DFT results

## PbGe3 (space group P3m1)
PET-OMat-S (machine-learned potential) results
cell volume per atom: 28.6 Å^3/atom